Calculated properties

rev-vdW-DF2 run on PtC [R-3m], on the lattice of PtB finished: density of states within about 0.2 eV of the Fermi level = 0.446 states/eV per atom, mean Fermi velocity = 4.894 10⁵ m/s